First-principles data

Crystal; Space group; System; Theory; Remark; Result
gaseous WBr4; -; 10 Pa in 100 Pa of N2; unimolecular rate theory on CCSD(T)//PBE0-D3(BJ); the same calculation in ωB97M-V missed its lab check on main-group rates; "log10 of the upper limit to the total single-step unimolecular decomposition rate in s⁻¹ at 100 °C -26.1; log10 of the upper limit to the total single-step unimolecular decomposition rate in s⁻¹ at 200 °C -17.4; log10 of the upper limit to the total single-step unimolecular decomposition rate in s⁻¹ at 300 °C -11.9; log10 of the upper limit to the total single-step unimolecular decomposition rate in s⁻¹ at 400 °C -8.2; temperature at which the upper bound on the total single-step unimolecular decomposition rate constant reaches 0.01 s⁻¹ 700 °C"
SiO₂ (amorphous, 4.1 surface OH per nm²); -; "C atom (in a molecule with no bond to the surface; bonded to 3 H and C) of intact adsorbed EtOH, 0.69 nm⁻² coverage"; r2SCAN ΔSCF on r2SCAN+rVV10 geometries; "its lab check passed, but had no case like this; one small patch, and a learned potential made the glass; the surface is metastable, as it has a lower form"; C 1s binding energy (referenced to the vacuum level of the adsorbate-free surface, calibrated to one measured line) 290.27 eV
pristine (0001) facet of β-phase Si₃N₄; -; "P atom (in PH2; bonded to 2 H, and to Si of the surface) of reacted PH3 (split into PH2 (on Si) and H (on N)), 0.67 nm⁻² coverage"; PBEsol ΔSCF on r2SCAN+rVV10 geometries; "not checked against measurements; the surface is metastable, as it has a lower form; other products may be lower"; phosphorus 2p3/2 core-electron binding energy shift (ΔCEBE) from P bonded to 3 H in gaseous PH₃ -2.03 eV
H₂_ads → 2 H_ads on Ru(10-15) (C₂H₅ precoverage = 5.9 nm⁻²); -; simulation cell of 1.35 nm² in the surface plane; rev-vdW-DF2; "this method missed its lab check on clean surfaces' barriers; the layer rearranges into a lower form than its reference; the barrier may be too high, as the path starts above the reactants' lowest state; counts from the reactant's rearranged layer; the top may be too high, as its layer is in a higher form than the reactant's; the search may have missed a lower arrangement of the layer"; Ea of the reverse step, with the products adsorbed apart as the reference 1.53 eV
gaseous Rh(EtCp)(cod)⁺; -; doublet, cation of: (1,5-cyclooctadiene)(ethylcyclopentadienyl)rhodium; ωB97X-D3(BJ); -; "smallest rhodium–carbon internuclear separation (central atom to ligand) 2.169 angstrom; maximum centre-to-ligand Rh–C distance 2.246 angstrom; EtCp-Rh-cod angle 164 degrees"
Ta₃N₅; Cmcm, no. 63; interstitial titanium; HSE06; "a lower state may be missing; this method missed its lab check on levels"; "zero-phonon line for hole capture in charge state +3 1.37 eV; relaxation energy for hole capture in charge state +3 0.75 eV; mean phonon energy Eph for capture of a hole by the +3 charge state 53 meV; S (Huang–Rhys, lower bound) for h⁺ capture at q = +3 14.2; crossing-point barrier for nonradiative multiphonon hole capture by the center in charge state +3 0.13 eV; Eem (radiative h⁺ capture, initial charge +3) 0.62 eV"
wurtzite Al0.67Sc0.33N with Mg on 4.17% of the cation sites and Hf on 4.17% of the cation sites; -; stress-free, one quasi-random Al28Sc16Hf2Mg2N48 cell; HSE06; the same calculation in r2SCAN+rVV10 missed its lab check; thickness-extensional coupling factor squared, k_t² 25.0 %
slab model of the orthorhombic Pbcn ZrO₂ (111) surface (free-standing, 8 cation layers); -; clean slab, indexed to a 5.0 × 5.6 × 5.2 Å bulk cell; r2SCAN+rVV10; "not checked against measurements; the Pbcn crystal isn't quite a minimum; it may have no barrier to the lower form; only metastable"; "mean d(M–O_2c) at the surface 2.00 angstrom; average Bader charge of 2-fold coordinated surface O -1.27 e; mean d(M–O_3c) at the surface 2.14 angstrom; average Bader charge of 3-fold coordinated surface O -1.36 e"
GdScO₃ perovskite; -; equilibrium Pnma lattice, pseudocubic axes a, b, c from shortest to longest; PBEsol; the same calculation in r2SCAN+rVV10 missed its lab check; "frequency of the soft mode polarized along a 168 cm⁻¹; ω_soft (E ∥ b) 168 cm⁻¹; soft-mode frequency ωs in the c direction 128 cm⁻¹; fraction of the a-axis ionic permittivity due to the soft mode 0.27; soft-mode share of the b-axis lattice permittivity 0.27; fraction of the c-axis ionic permittivity due to the soft mode 0.60"
reaction AlCpCl2* → AlCl2* + (Cp)* on Al/Sc-terminated Al3Sc(111); -; -; RPBE//rev-vdW-DF2; "the surface itself rearranges; no saddle, as the path falls straight to the products; the top lies below the separated reactants or products"; "forward barrier on the proposed reaction coordinate, measured from the adsorbed reactant -0.08 eV; peak energy of the proposed reaction pathway with respect to the gaseous reactant -0.64 eV"
Ti-doped Pbcn Hf₀.₅Zr₀.₅O₂ (25 cat.% Ti); -; zero external stress, random alloy modelled by one Hf₁₂Zr₁₂Ti₈O₆₄ SQS; HSE06 on r2SCAN+rVV10 geometries; not checked against measurements; E − E_Pca2_1 -64.9 meV per formula unit
Si; Fd-3m; B on Si's site at the coherent twin boundary on (111), charge 0, with its carrier, as in a heavily doped crystal, relative to its site in the bulk; PBEsol on rescaled r2SCAN geometries (VASP); not checked against measurements; "site energy ΔE in a hexagonal (ABA) stacking environment, 1.2 Å from the central plane of the planar defect 0.018 eV; site energy at 2.0 Å from the fault center (cubic stacking) -0.010 eV; site energy at 4.3 Å from the fault center (cubic stacking) -0.010 eV"
reaction Rh(EtCp)(cod)* → Rh(cod)* + (EtCp)* on Rh(111); -; cod: 1,5-cyclooctadiene; optB88-vdW//rev-vdW-DF2; "the same calculation in rev-vdW-DF2 missed its lab check; the path may rise further; only an estimate, as no saddle converged"; "reaction barrier measured from the adsorbed reactant 0.70 eV; transition-state level on the energy profile, with the gas-phase reactant as zero -0.93 eV"
bimolecular gas-phase exchange YCl₃ + Si₂H₆ → YHCl₂ + SiH₃SiH₂Cl; -; -; collision-limit rate theory on ωB97M-V//ωB97X-D3(BJ); "not checked against measurements; no saddle was found, and the real rate may be far lower"; "log10 of an upper bound on the high-pressure-limit rate coefficient in cm³ molecule⁻¹ s⁻¹ at 100 °C -27.9; log10 of an upper bound on the high-pressure-limit rate coefficient in cm³ molecule⁻¹ s⁻¹ at 200 °C -23.6; log10 of an upper bound on the high-pressure-limit rate coefficient in cm³ molecule⁻¹ s⁻¹ at 300 °C -20.8; log10 of an upper bound on the high-pressure-limit rate coefficient in cm³ molecule⁻¹ s⁻¹ at 400 °C -18.8"
amorphous In-Ga-Zn-O (In:Ga:Zn = 1:1:2); -; O atom (bonded to 2 In and 2 Zn at 1.98 to 2.24 Å), quenched structure 6, no defects; r2SCAN with semicore states; "such values missed their lab check; a learned potential made the glass"; ¹⁷O quadrupole coupling constant (C_Q) 3.81 MHz
TaC; Fm-3m, no. 225; tantalum vacancy migration, self-diffusion, element-rich limits from the pure elements or the onset of spontaneous vacancy formation, other compounds neglected; r2SCAN; "this method missed its lab check; diffusion in real samples may be far faster"; "Ea for diffusion, equilibrium cv, Ta-rich 8.04 eV; Ea for diffusion, equilibrium cv, C-rich 7.41 eV"
SiC; P6₃mc, no. 186; hydrogen interstitial at the 90-degree Si-core basal-plane Shockley partial, 4H polytype, Burgers vector 1/3⟨1-100⟩, line along ⟨11-20⟩, glide plane (0001), core structure: glide set, with the single-period reconstruction, one defect per 12.3 Å of line; r2SCAN; "this method missed its lab check in Si; the clean core has a lower form, which was corrected for"; "binding energy to the dislocation in charge state +1 (positive = attractive) 1.52 eV; binding energy to the dislocation in charge state 0 (positive = attractive) 1.99 eV; binding energy to the dislocation in charge state -1 (positive = attractive) 1.21 eV"
a-HfO₂ with an OH site density of 6.7 sites/nm²; -; "reaction [C2H5O]* + HfI4 → I* + [C2H5O]HfI3 at a full inhibitor layer of ethanol (bound by EtOH + OH* → C2H5O* + H2O; 5.9 per nm²), less one molecule per cell,, lateral cell area: 1.19 nm²"; optB88-vdW//r2SCAN+rVV10; "not checked against measurements; in the adsorbed product the ligand only bridges to the surface; one patch of a glass that a learned potential made"; reaction energy with the products still adsorbed, referenced to the separated reactants -1.45 eV
deprotonation of [HfF(OH)(H₂O)₅]²⁺ in water to give [HfF(OH)₂(H₂O)₄]⁺ and H⁺; -; -; DLPNO-CCSD(T)/CBS//B3LYP-D4 plus ωB97M-V/SMD solvation with no outer waters and a literature proton hydration energy; "the same calculation in ωB97M-V/SMD missed its lab check; the method's mean absolute error on like measurements is 4.4 log units"; −log Ka at 25 °C 0.1
ZrO₂:Ba (6.25 cat%) in the monoclinic P21/c phase with compensating V_O on 3.12% of sites; -; εxx = εyy = -2% referred to the polar phase's (111) plane, this phase's own lowest-energy orientation, one SQS realization, Zr₃₀Ba₂O₆₂; r2SCAN+rVV10; -; "ECN(Ba) 6.1; average bond length lav of Ba 2.577 angstrom; ECN(Zr) 6.3; average bond length lav of Zr 2.127 angstrom; ECN(O) 3.2; average bond length lav of O 2.129 angstrom"
a-GaZnO (Ga:Zn = 1:5); -; "Zn atom (bonded to 4 O; 3.55 Å from the defect) at an O vacancy (charge 0; the missing O was bonded to 1 Ga and 3 Zn; nearest metals Zn at 1.3 Å, Zn at 1.6 Å, Zn at 1.8 Å, Ga at 2.3 Å and Zn at 3.3 Å)"; r2SCAN; "not checked against measurements; a learned potential made the glass; with the core hole its sign may differ"; "initial-state chemical shift of the Zn 1s binding energy from its mean in the defect-free film -0.21 eV; initial-state zinc 1s core-electron binding energy minus that of the same atom without the defect -0.21 eV"
single Cu adatom at an Ge-substituted A-type step of Cu(111), with every second edge atom replaced by Ge; -; -; transition-state theory on PBEsol with r2SCAN+rVV10's prefactor; "the same calculation in r2SCAN+rVV10 missed its lab check on barriers; the added element's arrangement is assumed"; "k_hop,down per path (T = 25 °C) 300000 s⁻¹; k_hop,down per path (T = 100 °C) 7.2e+06 s⁻¹; k_hop,down per path (T = 250 °C) 2.6e+08 s⁻¹; k_hop,down per path (T = 400 °C) 1.9e+09 s⁻¹"
aqueous cleavage of the Si-O bond of Si(CH=CH2)(OH)2-OSiH3 (a cluster model of a low-k film or a silane's monolayer) by water; -; associative route in pure H₂O, 3 explicit waters in addition to the reactants; PBE0-D3(BJ)/SMD//B3LYP-D4; this method missed its lab check; "ΔG‡(25 °C, largest rise from reactants or any earlier minimum) 93.9 kJ mol⁻¹; log10 of the reaction rate per bond in 1/s from the Eyring equation for pure water at 25 °C -3.7"
TiN; Fm-3m, no. 225; interstitial sulfur, energetically most favorable site, S from gaseous S₂ dislodges N and takes its place, 6 Ti and 6 N around S, host N moved off regular sites; r2SCAN+rVV10 on rescaled r2SCAN geometries; "not checked against measurements; the small cell strains the interstitial, raising its energy"; "dissolution energy neglecting zero-point vibrations 6.67 eV; solution energy including r2SCAN zero-point energy 6.72 eV"
a-InZnO (In:Zn = 1:2); -; "O atom (bonded to 1 In and 3 Zn; 3.93 Å from the defect) at an O vacancy (charge +2; the missing O was bonded to 3 In and 2 Zn; nearest metals Zn at 2.2 Å, In at 2.4 Å, In at 2.4 Å, Zn at 2.4 Å and In at 2.6 Å)"; LAK on r2SCAN geometries; "such values missed their lab check; a learned potential made the glass"; ¹⁷O quadrupole coupling constant (C_Q) 1.92 MHz
loss of one H from BHOC(CH₃)(CHC(CH₃)(O))* to form BOC(CH₃)(CHC(CH₃)(O))* and H* on iridium (211); -; -; harmonic transition-state theory on r2SCAN+rVV10//rev-vdW-DF2; the same calculation in rev-vdW-DF2 missed its lab check on barriers; "base-10 logarithm of the forward reaction rate constant in s⁻¹ at 200 °C 10.4; base-10 logarithm of the forward reaction rate constant in s⁻¹ at 300 °C 10.9; base-10 logarithm of the forward reaction rate constant in s⁻¹ at 400 °C 11.3; log10 of the backward rate constant in site⁻¹ s⁻¹ at 300 °C and unit coverages -0.2"
Al-doped rutile TiO₂ with 1 Al replacing Ti and 1 interstitial H per 8 formula units; -; lowest-energy ordering identified, epitaxial (001) film strained biaxially by -2%, P1, parent rutile axes with a ≤ b; PBEsol on r2SCAN+rVV10 geometries; not checked against measurements; "mean Z*aa(O) -2.86 e; average Born effective charge of O along the b axis -2.92 e; mean oxygen Born dynamical charge along c -3.29 e; mean Z*aa(H) 0.84 e; average Born effective charge of H along the b axis 0.63 e; mean hydrogen Born dynamical charge along c 0.44 e"
CH₃C adlayer on the N-terminated ε-TaN(10-11) surface; -; simulation cell of 1.12 nm² in the surface plane; r2SCAN+rVV10//rev-vdW-DF2; "not checked against measurements; the surface itself rearranges"; adlayer formation energy per adsorbate at 10.7/nm², with gaseous CH₄ and H₂ as reference states 2.51 eV
perovskite superlattice with SrTiO₃ and BaTiO₃ layered parallel to the (111) plane; -; sublayers of 1 and 3 cation planes, respectively, stress-free R3m structure; LDA; not checked against measurements; calculated bandgap 2.02 eV
single Sn atom on S-deficient freestanding monolayer 1T-ZrS₂, one S atom removed from the top surface; -; adsorbed state for incidence from below; r2SCAN+rVV10; -; "Bader charge on the Sn atom 1.07 e; shortest Sn–S interatomic distance 2.60 angstrom; shortest Sn–Zr interatomic distance 3.27 angstrom"
a-InGaZnO₄ (low density, 5.24 g/cc); -; "O atom (neighbours Zn at 1.90 Å (which has 3 O), Zn at 1.90 Å (3 O), Zn at 1.95 Å (4 O); 2.81 Å from the defect) at an O vacancy holding one H (charge +1; as H on metal; the missing O was bonded to 1 In and 2 Zn; nearest metals In at 1.9 Å, Zn at 2.2 Å, Zn at 2.3 Å, Zn at 3.3 Å and In at 4.1 Å)"; r2SCAN; "not checked against measurements; a learned potential made the glass; includes a lasting rearrangement of the glass; without the cell's charged background, about 0.2 eV higher per unit of positive charge; with the core hole its sign may differ"; "initial-state chemical shift of the O 1s binding energy from its mean in the defect-free film -0.25 eV; initial-state oxygen 1s core-electron binding energy minus that of the same atom without the defect 0.42 eV"
gaseous SiMeF; -; name: fluoro(methyl)silicon; ωB97M-V//ωB97X-D3(BJ); -; electron affinity (adiabatic) 0.26 eV